| Compound | System | Functional | Remark | Result |
|---|---|---|---|---|
| dissociation of adsorbed PH2 into PH* and H* on Si-terminated Mo5Si3(110) | - | harmonic transition-state theory on rev-vdW-DF2 | this method missed its lab check on barriers; the barrier may be too low, as DFT didn't follow the whole path | log10 of the forward rate constant in s⁻¹ (200 °C) 3.9; log10 of the forward rate constant in s⁻¹ (300 °C) 5.5; log10 of the forward rate constant in s⁻¹ (400 °C) 6.7; log10 of the backward rate constant in s⁻¹ (300 °C, per site at unit coverages) 5.8 |
| orthorhombic Hf0.5Zr0.5O2 between W(001) electrodes with 6.0 more O per nm² | O atom (bonded to 1 Si at 1.70 Å, 2 Hf at 2.19 to 2.28 Å and 1 Zr at 2.33 Å; bonded to the added Si; 4.4 Å into the orthorhombic Hf0.5Zr0.5O2 from the electrode's outer plane that the polarization points towards) at Si on Zr's site (3.5 Å into the orthorhombic Hf0.5Zr0.5O2 from the electrode's outer plane that the polarization points towards) in a stack | LAK ΔSCF on r²SCAN geometries | atoms' shifts narrowly missed their lab check; one small model of the interface; the stack has a lower, rebuilt form; atoms move off their sites | core-level O 1s binding-energy shift (relative to the same atom without the defect) 1.82 eV |